Simulation summary

shorted PbTiO₃ FeCAP (P4mm phase, (001) orientation) with RuO₂-terminated SrRuO₃(001) on both sides, 17 cation planes thick, ending in PbO, cubic perovskite SrRuO3 strained to fit the film, abrupt single-domain model, with Ca in place of all the outermost cations at its top interface, at the bottom electrode
functional: TASK on r2SCAN+rVV10 geometries
remark: the same calculation in r2SCAN+rVV10 missed its lab check; sensitive to spin; a band edge is near the Fermi level in r2SCAN+rVV10, so carriers may spill into the film; includes any change in the interface's bonding
Φ_n(P away from electrode) − Φ_n(P toward electrode): 1.33 eV

the reaction Ru(chd)(CO)* → Ru(chd)* + CO* on Ru/Si-terminated CsCl-type RuSi(110) precovered with 14.4 Si per nm², 0.97 nm² cell, chd: 1,3-cyclohexadiene
functional: r2SCAN+rVV10//rev-vdW-DF2
remark: the same calculation in rev-vdW-DF2 missed its lab check on clean surfaces' barriers; the surface itself rearranges; an adsorbed state may be short-lived; the saddle has no imaginary mode on a rigid slab
reverse barrier height, E_b,rev, from products at infinite separation on the surface: 0.86 eV

elementary step HCOOH* → HCO* + OH* over Ir(211) at an (EtCp) precoverage of 1.6 per nm², lateral cell area: 1.82 nm²
functional: optB88-vdW//rev-vdW-DF2
remark: the same calculation in rev-vdW-DF2 missed its lab check on clean surfaces' barriers; any barrier to entering the layer is left out
apparent activation barrier, referenced to the gas-phase reactant: -0.57 eV

an extra Au atom in amorphous Si3N4, mean over cells' lowest sites
functional: DD-PBE0 on r2SCAN geometries
remark: not checked against measurements; a learned potential made the glass; the guest binds to a flaw of the glass in some cells
charge-state transition level (+1/-1) referenced to the VBM: 2.60 eV

c-diindium trioxide, Se-for-O substitution, spin magnetic moments of 1 and 0 μB in charge states +5 and +4, respectively
functional: HISS
remark: it has rearranged away from the named sites; one charge is never the lowest (negative U); an unsure charge correction; such barriers missed their lab check, and real ones can be far lower
height of the crossing point above the initial-state minimum in the configuration coordinate diagram, electron capture at q = +5: 1.10 eV
Marcus-theory energy barrier to electron capture, initial charge +5: 0.83 eV

cubic Sc-Al compound ScAl in Pm3̄m, vacancy-mediated Ta diffusion, on the Sc sublattice, in a pair with one Sc vacancy
functional: DFT-r2SCAN
Q_B(Ta, TS) from Bader charge analysis: -1.34 e
m_Ta at the TS: 0.42 μ_B
relaxation volume at the saddle point: -12.8 Å3
nearest tantalum-aluminum distance at the transition state: 2.69 Å
nearest tantalum-scandium distance at the transition state: 2.92 Å

In-Zn-O in the amorphous phase (In:Zn at. ratio 1:2), O atom (bonded to 1 In and 3 Zn; 2.64 Å from the defect) at an O vacancy with two H 4.1 and 4.2 Å away (charge 0; as two H on metals; the missing O was bonded to 4 In; the metals nearest to the vacant site are In at 2.3 Å, In at 2.6 Å, In at 2.6 Å, In at 2.8 Å and Zn at 3.0 Å)
functional: DFT-r2SCAN
remark: such values missed their lab check; a learned potential made the glass; the sign means little, as η is near 1
¹⁷O C_Q: -2.00 MHz
electric field gradient asymmetry parameter: 0.90

oxygen vacancy near the a-Al₂O₃/β-Ga₂O₃(2̄01) interface, distance from interface 1 into the amorphous Al₂O₃: 5.0 Å
functional: TASK
remark: one site in one model; one charge is only metastable; a lower structure may be missing; the same calculation in HSE06 missed its lab check
ε(+2/+1) − E_VBM(β-Ga₂O₃): 4.81 eV
ε(+2/0) − E_VBM(β-Ga₂O₃): 4.26 eV

β-gallium sesquioxide in C2/m, Li-for-Ga substitution, charge +1, spin 3/2, on the Ga site with 4 O at a mean 1.84 Å, about Cs symmetry, nucleus: Ga with 4 O at 1.83 to 1.86 Å, 5.33 Å from the atom with the most spin
functional: DD-PBE0 on HSE06 geometries
remark: the ground state is unsure; the isotropic part lacks core polarization
A_iso(⁶⁹Ga): -12.2 MHz
Ga-69 dipolar hyperfine constant A_dip (A∥ = A_iso + 2A_dip): 0.30 MHz

polar orthorhombic (Pca21) HfO₂ with Si on 3.12% of the cation sites and Ce on 3.12% of the cation sites, zero stress, single Hf₃₀SiCeO₆₄ SQS cell, homogeneous polarization switching with polar and spacer layers interchanged
functional: DFT (LDA)
remark: not checked against measurements
energy of the switched state relative to the initial state, with the dopant sites unchanged: 2.4 meV per formula unit
c-axis spontaneous polarization, half the polarization change on switching: 51.2 μC/cm²

hydroxylated (101) face of α-cristobalite SiO₂ with 4.9 OH nm⁻² present as single silanols, band of the antisymmetric Hf-Cl stretch of Cl bonded to Hf (one mode per cell) at the reacting site after the step Mg-O-H* + HfCl4 → Mg-O-HfCl3* + HCl (earlier: MgCp2 binds at O-H and loses Cp as CpH, then H2O replaces the grafted group's Cp with OH, releasing CpH), A_cell = 1.6 nm²
functional: r2SCAN+rVV10
remark: the product may have lower forms; less sure, as it couples to atoms that were held
weight of the assigned motion in the band: 79 %

Mo(N(CH3)2)4 adsorbed on Mo(321) precovered with 7.2 C per nm², 1.67 nm² cell
functional: RPBE//rev-vdW-DF2
remark: the same calculation in rev-vdW-DF2 missed its lab check on clean surfaces; the surface itself rearranges; an adsorbed state may be short-lived
binding energy to the surface (negative if bound): -1.46 eV